RhCl(CO)₂* → RhCl(CO)* + CO* on C₂H₅-precovered Rh(111) (5.0 C₂H₅/nm²), surface cell area 1.01 nm² by harmonic transition-state theory on r2SCAN+rVV10//rev-vdW-DF2 (remark: the same calculation in rev-vdW-DF2 missed its lab check on clean surfaces' barriers; the saddle has no imaginary mode on a rigid slab; the slab's lower magnetic state isn't used; may be too fast, as any rise to the separated fragments isn't counted) -> log10 of the reactive sticking coefficient at 300 °C, neglecting site blocking by the layer 0.0
HCOOH* → HCOO* + H* on Mo(110) already carrying 1.7 × 10¹⁴ (CH₃)₃CN/cm², surface cell area 1.75 nm² by harmonic transition-state theory on optB88-vdW//rev-vdW-DF2 (remark: the same calculation in rev-vdW-DF2 missed its lab check on clean surfaces' barriers; any barrier to entering the layer is left out; further bonds break past the saddle) -> log10 of the reactive sticking coefficient at 300 °C, neglecting site blocking by the layer 0.0
the reaction C2H2* → 2 CH* on Si-terminated Mo3Si(110) precovered with 11.8 N per nm², 1.35 nm² cell by harmonic transition-state theory on optB88-vdW//rev-vdW-DF2 (remark: the same calculation in rev-vdW-DF2 missed its lab check on clean surfaces' barriers; the layer has a lower arrangement that the search missed; the surface itself rearranges; the layer rearranges into a lower form than its reference; may include a further rebuilding of the surface; any barrier to entering the layer is left out) -> log10 of the reactive sticking coefficient at 300 °C, neglecting site blocking by the layer 0.0
reaction Ru(cymene)(tmm)* → Ru(cyclo[C(C(CH3)2)CHCHC(CH3)CHCH])(tmm)* + H* on Ru(0001) precovered with 7.5 O per nm², 1.59 nm² cell, cymene: p-cymene, tmm: trimethylenemethane by harmonic transition-state theory on RPBE//rev-vdW-DF2 (remark: the barrier may be too high, as the path starts above the reactants' lowest state; any barrier to entering the layer is left out; may be too fast, as any rise to the separated fragments isn't counted) -> log10 of the reactive sticking coefficient at 300 °C, neglecting site blocking by the layer -29.4
the reaction CH3OH* → CH3O* + H* on Ir(211) precovered with 1.6 (Cp) per nm², 1.82 nm² cell by harmonic transition-state theory on rev-vdW-DF2 (remark: this method missed its lab check on clean surfaces' barriers; any barrier to entering the layer is left out) -> log10 of the reactive sticking coefficient at 300 °C, neglecting site blocking by the layer -0.3
the reaction RuF5* → RuF4* + F* on Al-terminated RuAl(100) precovered with 2.8 CH3CH(CH2)CH3 per nm², 1.07 nm² cell by harmonic transition-state theory on rev-vdW-DF2 (remark: this method missed its lab check on clean surfaces' barriers; any barrier to entering the layer is left out; may be too fast, as any rise to the separated fragments isn't counted) -> log10 of the reactive sticking coefficient at 300 °C, neglecting site blocking by the layer 0.0
the reaction SiH3N(CH3)2* → N(CH3)2* + SiH3* on Si-terminated CoSi2(111) precovered with 3.4 acac per nm², 1.49 nm² cell, acac: acetylacetonate by harmonic transition-state theory on r2SCAN+rVV10//rev-vdW-DF2 (remark: the same calculation in rev-vdW-DF2 missed its lab check on clean surfaces' barriers; the layer has a lower arrangement that the search missed; the surface itself rearranges; counts from the reactant's rearranged layer; the top may be too high, as its layer is in a higher form than the reactant's; may be too fast, as any rise to the separated fragments isn't counted) -> log10 of the reactive sticking coefficient at 300 °C, neglecting site blocking by the layer -18.8
reaction Cu(hfac)(cod)* → Cu(cod)* + hfac* on Al-terminated θ-CuAl2(001) precovered with 1.6 hfac per nm², 1.83 nm² cell, cod: 1,5-cyclooctadiene, hfac: hexafluoroacetylacetonate by harmonic transition-state theory on rev-vdW-DF2 (remark: this method missed its lab check on clean surfaces' barriers; the barrier may be far too high, as the path may not begin at the reactant's lowest pose; the surface itself rearranges; the layer rearranges into a higher form than its reference, and a lower one may exist; may be too fast, as any rise to the separated fragments isn't counted) -> log10 of the reactive sticking coefficient at 300 °C, neglecting site blocking by the layer 0.0
reaction SiH₂Cl₂* → SiHCl₂* + H* on Si-terminated NbSi₂(10-12) precovered with 7.8 CH₃O per nm², surface cell area 1.53 nm² by harmonic transition-state theory on rev-vdW-DF2 (remark: this method missed its lab check on clean surfaces' barriers; the saddle has no imaginary mode on a rigid slab; the surface itself rearranges; the layer rearranges into a higher form than its reference, and a lower one may exist) -> log10 of the reactive sticking coefficient at 300 °C, neglecting site blocking by the layer -14.9
the reaction SiH2I2* → SiHI2* + H* on Si-terminated tetragonal MoSi2(112) precovered with 6.5 Br per nm², 1.24 nm² cell by harmonic transition-state theory on rev-vdW-DF2 (remark: this method missed its lab check on clean surfaces' barriers; the layer has a lower arrangement that the search missed; the surface itself rearranges; the layer rearranges into a higher form than its reference, and a lower one may exist) -> log10 of the reactive sticking coefficient at 300 °C, neglecting site blocking by the layer -13.5